Crystal	Case	Theory	Remark	Ga 2p BE shift vs. mean Ga BE of the defect-free film [eV]
amorphous InGaZnO4 of low density (5.24 g/cm³)	Ga atom (neighbours O at 1.79, 1.81 and 1.85 Å; H at 1.69 Å; nearest metal Ga at 3.02 Å; 1.69 Å from the defect) at an O vacancy holding one H (charge -1; as H on metal; the missing O was bonded to 2 Ga and 1 Zn; nearest metals Ga at 1.7 Å, Ga at 1.8 Å, Zn at 3.1 Å, Zn at 3.3 Å and In at 3.4 Å)	HSE06 ΔSCF on r²SCAN geometries	not checked against measurements; a learned potential made the glass; metals trap two of the electrons, and in HSE06 such forms are almost never as stable as charge +1; without the cell's charged background, about 0.2 eV higher per unit of positive charge	0.00
amorphous Ga₂O₃ (a-Ga₂O₃)	Ga atom (neighbours O at 1.87, 1.91, 1.91 and 2.01 Å; H at 1.72 Å; nearest metal Ga at 2.86 Å; 1.72 Å from the defect) at an O vacancy holding one H (charge -1; as H on metal; the missing O was bonded to 3 Ga; nearest metals Ga at 1.8 Å, Ga at 1.9 Å, Ga at 2.4 Å, Ga at 3.3 Å and Ga at 3.6 Å)	r²SCAN ΔSCF	not checked against measurements; a learned potential made the glass; metals trap two of the electrons, and in HSE06 such forms are almost never as stable as charge +1; without the cell's charged background, about 0.2 eV higher per unit of positive charge	0.39